When cubic YZrPd$_{2}$ (#225) is calculated with DFT (PBE), the E$_{form}$ is -0.7 eV atom⁻¹.

We ran r2SCAN meta-GGA on monoclinic Ba$_{2}$RuZn$_{3}$As$_{4}$ (#12) and found that its E$_{form}$ is -0.7 eV atom⁻¹.

When monoclinic Li$_{2}$Cu$_{2}$F$_{7}$ (#9) is calculated with r2SCAN meta-GGA, the net magnetic moment μ is 0.0 μB/atom.

We ran r2SCAN meta-GGA on monoclinic Mn$_{2}$PdAs (#11) and found that its largest atomic magnetic moment is 4.04 Bohr magnetons, its μ_0M_s is 0.00 T, its Fermi-level spin polarization magnitude is 0.0 % and its ferromagnetic stabilization energy relative to the lowest competing magnetic order is -149 meV per magnetic atom.